Computed values

With DFT-PBEsol, we obtain for Nb$_2$Mo$_5$ in C2/m a density of states N(E) averaged over approximately E$_F$ ± 0.2 eV of 0.522 states/eV per atom.
With DFT-PBEsol, we obtain for In$_2$S$_2$Te in Immm a density of states N(E) averaged over approximately E$_F$ ± 0.2 eV of 0.255 states/eV per atom, a Hill shear modulus of 19.14 GPa, a VRH Young's modulus of 49.56 GPa, a polycrystalline Poisson's ratio ν (Hill average) of 0.295, a polycrystalline P-wave velocity of 3.551 km s⁻¹ and an aggregate shear-wave velocity V$_S$ of 1.915 km s⁻¹.
With SCAN, we obtain for BaGaGeF in P4/nmm (remark: doubtful) a density of states N(E) averaged over approximately E$_F$ ± 0.2 eV of 0.101 states/eV per atom.
With MS-B86bl, we obtain for SrLiZnAs2 in I-4m2 a density of states N(E) averaged over approximately E$_F$ ± 0.2 eV of 0.389 states/eV per atom.
Calculations on W$_2$Si in P-31m ((0001)-plane biaxial strain: +2%) with hybrid DFT (HSE06) yield a density of states N(E) averaged over approximately E$_F$ ± 0.2 eV of 0.311 states/eV per atom.
Calculations on rock-salt GaTe in Fm-3m (+1.5% uniaxial strain along [001]) with hybrid DFT (HSE06) yield a density of states N(E) averaged over approximately E$_F$ ± 0.2 eV of 0.380 states/eV per atom, a mean carrier speed at the Fermi energy of 11.41 10⁵ m/s, an E$_{strain}$ of -1.253 meV/atom and a uniaxial stress (tension positive) of -0.987 GPa.
Calculations on Mo$_2$CrPdN in P4/mmm with TPSS yield a density of states N(E) averaged over approximately E$_F$ ± 0.2 eV of 0.852 states/eV per atom, a spin polarisation near the Fermi level of 8.05 % and a maximum atom-resolved spin moment of 1.635 μ_B.
With DFT-PBEsol, we obtain for Zr$_2$V$_3$Cu in R-3m a density of states N(E) averaged over approximately E$_F$ ± 0.2 eV of 1.249 states/eV per atom.
With HSE03, we obtain for Ti$_5$Mo$_4$ in P-3m1 ((10-10)-plane biaxial strain: +1.2%) a density of states N(E) averaged over approximately E$_F$ ± 0.2 eV of 0.898 states/eV per atom, an E$_{strain}$ of 3.588 meV/atom and a half-trace of the in-plane stress tensor (compression negative) of 2.725 GPa.
With r2SCAN+rVV10, we obtain for Hf$_4$C$_3$ in R-3m a density of states N(E) averaged over approximately E$_F$ ± 0.2 eV of 0.370 states/eV per atom.
With rVV10, we obtain for HfTaAl in P6$_3$/mmc (lattice fixed to that of TiTaAl) a density of states N(E) averaged over approximately E$_F$ ± 0.2 eV of 0.370 states/eV per atom.
With DFT (r2SCAN), we obtain for CaMn$_2$O$_3$ in Cmmm a density of states N(E) averaged over approximately E$_F$ ± 0.2 eV of 0.251 states/eV per atom, a spin polarisation near the Fermi level of 14.71 % and a maximum atom-resolved spin moment of 3.379 μ_B.
Calculations on Pt$_2$Si$_3$ in P6$_3$/mmc (uniaxially strained by +1% along [11-20]) with OFR2 yield a density of states N(E) averaged over approximately E$_F$ ± 0.2 eV of 0.286 states/eV per atom.
Calculations on CaLaY$_2$Te$_4$ in P2/m (+1.6% [001] uniaxial strain, lateral dimensions fixed) with rev-vdW-DF2 yield a density of states N(E) averaged over approximately E$_F$ ± 0.2 eV of 0.518 states/eV per atom, an E$_{strain}$ of 2.142 meV/atom and a uniaxial stress (tension positive) of 1.337 GPa.
With HISS, we obtain for TaNbWMo in F-43m a density of states N(E) averaged over approximately E$_F$ ± 0.2 eV of 0.651 states/eV per atom and a mean carrier speed at the Fermi energy of 7.298 10⁵ m/s.
With DFT (LDA), we obtain for V$_7$Rh in I4/mmm a density of states N(E) averaged over approximately E$_F$ ± 0.2 eV of 0.878 states/eV per atom.